First-principles data

Calculations on O diffusion along the Σ9 (221)[1-10] symmetric tilt grain boundary in bcc W with DFT-PBEsol (remark: the same calculation in r2SCAN missed its lab check) yield a barrier to interstitial diffusion of O along [1-10] of 1.60 eV and a barrier to interstitial diffusion of O along [11-4] of 1.60 eV.